Computed values

crystal, space group, case, functional, interatomic distance of the most elongated Pd-Al neighbor pair at 12.5% strain in tension [Å], interatomic distance of the most elongated Pd-Al neighbor pair at 15% strain in tension [Å], interatomic distance of the most elongated Pd-Al neighbor pair at 17.5% strain in tension [Å], interatomic distance of the most elongated Pd-Al neighbor pair at 20% strain in tension [Å], interatomic distance of the most elongated Pd-Al neighbor pair at 22.5% strain in tension [Å], interatomic distance of the most elongated Pd-Al neighbor pair at 25% strain in tension [Å]
trigonal Pd2Al3, "P-3m1, trigonal", "D5₁₃ lattice, pulled along [10-10], other five stress components held at zero", r²SCAN, 2.876, 2.946, 3.015, 3.075, 3.136, 3.194